First-principles data

Boltzmann equation in r2SCAN+rVV10 predicts that SrCu₂GeSe₄ (space group Ama2) has a relative coherence contribution to the lattice thermal conductivity at 300 K (dispersion-corrected r2SCAN) of 13.37 %, a lattice thermal conductivity anisotropy ratio κ_max/κ_min at 300 K (BTE, r2SCAN) of 1.53, a lowest directional κL at 300 K (r2SCAN, phonon BTE) of 1.12 W/mK, a mean relative phonon linewidth at 300 K (dispersion-corrected r2SCAN) of 4.2 % and an average κL at 300 K (BTE, r2SCAN) of 1.48 W/mK.
Boltzmann equation in r2SCAN+rVV10 predicts that Cs₃LaBi₂O₆ (space group P3̄m1) has a relative coherence contribution to the lattice thermal conductivity at 300 K (dispersion-corrected r2SCAN) of 8.00 %, a lattice thermal conductivity anisotropy ratio κ_max/κ_min at 300 K (BTE, r2SCAN) of 2.02, a lowest directional κL at 300 K (r2SCAN, phonon BTE) of 1.17 W/mK, a mean relative phonon linewidth at 300 K (dispersion-corrected r2SCAN) of 3.0 % and an average κL at 300 K (BTE, r2SCAN) of 1.96 W/mK.
Boltzmann equation in r2SCAN+rVV10 predicts that Ca2TeCl2 (space group P-3m1) has a relative coherence contribution to the lattice thermal conductivity at 300 K (dispersion-corrected r2SCAN) of 10.32 %, a lattice thermal conductivity anisotropy ratio κ_max/κ_min at 300 K (BTE, r2SCAN) of 1.13, a lowest directional κL at 300 K (r2SCAN, phonon BTE) of 2.00 W/mK, a mean relative phonon linewidth at 300 K (dispersion-corrected r2SCAN) of 4.9 % and an average κL at 300 K (BTE, r2SCAN) of 2.09 W/mK.
Boltzmann equation in r2SCAN+rVV10 predicts that Sc₃InS₆ (space group R3) has a relative coherence contribution to the lattice thermal conductivity at 300 K (dispersion-corrected r2SCAN) of 9.18 %, a lattice thermal conductivity anisotropy ratio κ_max/κ_min at 300 K (BTE, r2SCAN) of 1.16, a lowest directional κL at 300 K (r2SCAN, phonon BTE) of 2.94 W/mK, a mean relative phonon linewidth at 300 K (dispersion-corrected r2SCAN) of 2.2 % and an average κL at 300 K (BTE, r2SCAN) of 3.10 W/mK.
Boltzmann equation in r2SCAN+rVV10 predicts that Cu₂HgSiS₄ (space group I4̄2m) has a relative coherence contribution to the lattice thermal conductivity at 300 K (dispersion-corrected r2SCAN) of 9.24 %, a lattice thermal conductivity anisotropy ratio κ_max/κ_min at 300 K (BTE, r2SCAN) of 1.97, a lowest directional κL at 300 K (r2SCAN, phonon BTE) of 0.94 W/mK, a mean relative phonon linewidth at 300 K (dispersion-corrected r2SCAN) of 4.0 % and an average κL at 300 K (BTE, r2SCAN) of 1.55 W/mK.
Boltzmann equation in r2SCAN+rVV10 predicts that Cu₂HgSiTe₃S (space group Cm) has a relative coherence contribution to the lattice thermal conductivity at 300 K (dispersion-corrected r2SCAN) of 5.97 %, a lattice thermal conductivity anisotropy ratio κ_max/κ_min at 300 K (BTE, r2SCAN) of 1.48, a lowest directional κL at 300 K (r2SCAN, phonon BTE) of 1.00 W/mK, a mean relative phonon linewidth at 300 K (dispersion-corrected r2SCAN) of 3.6 % and an average κL at 300 K (BTE, r2SCAN) of 1.28 W/mK.
Boltzmann equation in r2SCAN+rVV10 predicts that Sc₄SeS₅ (space group C2/m) has a relative coherence contribution to the lattice thermal conductivity at 300 K (dispersion-corrected r2SCAN) of 3.45 %, a lattice thermal conductivity anisotropy ratio κ_max/κ_min at 300 K (BTE, r2SCAN) of 3.06, a lowest directional κL at 300 K (r2SCAN, phonon BTE) of 2.92 W/mK, a mean relative phonon linewidth at 300 K (dispersion-corrected r2SCAN) of 1.3 % and an average κL at 300 K (BTE, r2SCAN) of 5.61 W/mK.